DFT results

Crystal	Case	Method	Remark	Result
gaseous MoCl4I	name: tetrachloroiodomolybdenum	r2SCAN-D4//ωB97X-D3(BJ)	not checked against measurements; a ground state's spin is unsure	adiabatic ionization energy 8.65 eV
gaseous B(NH2)	name: amidoboron	r2SCAN-D4//ωB97X-D3(BJ)	not checked against measurements	adiabatic ionization energy 8.63 eV
gaseous RhFCl2	name: dichlorofluororhodium	PBE0-D3(BJ)//ωB97X-D3(BJ)	not checked against measurements; a ground state's spin is unsure	adiabatic ionization energy 10.37 eV; adiabatic electron affinity 3.72 eV; anion vertical detachment energy 4.54 eV
gaseous WO2(OiPr)2	name: diisopropoxodioxotungsten	B2GP-PLYP-D3(BJ)//ωB97X-D3(BJ)	not checked against measurements	adiabatic ionization energy 9.82 eV; adiabatic electron affinity 0.63 eV; anion vertical detachment energy 1.82 eV
gaseous SiH3OO	name: silylperoxyl radical	ωB97M-V//ωB97X-D3(BJ)	the ion is at best metastable	adiabatic ionization energy 9.43 eV
gaseous Cu(NMe2)2	name: bis(dimethylamido)copper	PBE0-D3(BJ)//ωB97X-D3(BJ)	not checked against measurements; the double hybrid and the other functionals disagree; a ground state's spin is unsure	adiabatic ionization energy 6.45 eV
gaseous FeCp(CO)	name: carbonyl(cyclopentadienyl)iron	B2GP-PLYP-D3(BJ)//ωB97X-D3(BJ)	this method's mean absolute error is over its lab check's limit; spin-contaminated; a ground state's spin is unsure	adiabatic ionization energy 6.85 eV
gaseous C6H3F2 (SMILES Fc1c[c]cc(F)c1)	-	ωB97M-V//ωB97X-D3(BJ)	not checked against measurements	adiabatic ionization energy 8.83 eV